Calculated properties

Formula & Symmetry & Method & AFQMC correction to the cohesive energy [eV/atom] \\
\hline
yttrium dioxymonocyanamide & P-3m1 & AFQMC on cohesion (against r2SCAN) & 0.01 \\
Al$_{2}$MgSe$_{3}$Te & R3m & AFQMC on cohesion (against r2SCAN+rVV10) & -0.09 \\
Ca$_{2}$C$_{3}$ (calcium carbide) & C2/m & AFQMC on cohesion (against r2SCAN) & -0.25 \\
LiSnBr$_{3}$ (lithium tin bromide) & R3c & AFQMC on cohesion (against r2SCAN+rVV10) & 0.02 \\